Calculated properties

Compound & Symmetry & Functional & Computed smallest direct band-gap energy E$_g$,dir [eV] \\
\hline
Ba4AlSbO8 & Cmmm & DFT-r2SCAN & 3.53 \\
ZrBa$_6$O$_8$ & Fm-3m & DFT-HSE06 & 4.00 \\